Simulation summary

Within r²SCAN, a Zn atom (bonded to 4 O; 3.20 Å from the defect) at an O vacancy holding one H (charge +1; as H on metal; the missing O was bonded to 1 In, 1 Ga and 1 Zn; nearest metals Zn at 1.8 Å, In at 2.0 Å, Ga at 2.8 Å, Zn at 3.0 Å and Zn at 3.3 Å) in InGaZnO4 in a low-density amorphous state at 5.24 g/cm³ (remark: such values missed their lab check; a learned potential made the glass; the structure isn't a minimum in HSE06) is found to have a ⁶⁷Zn C_Q of 21.1 MHz and a η_Q of 0.38.